Computed values

## face-centered cubic Al
LDA results
density of states N(E) averaged over approximately E_F ± 0.2 eV: 0.406 states/eV per atom
mean carrier speed at the Fermi energy: 14.54 10⁵ m/s
isotropic Young's modulus in the Voigt–Reuss–Hill (VRH) scheme: 99.00 GPa
experiment: Young's modulus 68.9 GPa (fcc)